Simulation summary

bare a-HfO2 slab, top Hf atom (originally bonded to 5 O) carrying 1 acnac (the surface has 1 H on its O atoms; acnac = 4-iminopent-2-en-2-olate), lateral cell area of 1.19 nm² by r2SCAN+rVV10 (remark: one patch of a glass that a learned potential made) => q_Bader(Hf) 2.73 e, total Bader charge on the ligands -0.62 e, distance the Hf atom is displaced outwards 0.36 Å, minimum bond length of the Hf atom to the surface 2.09 Å, number of bonds still linking the Hf atom to the surface 5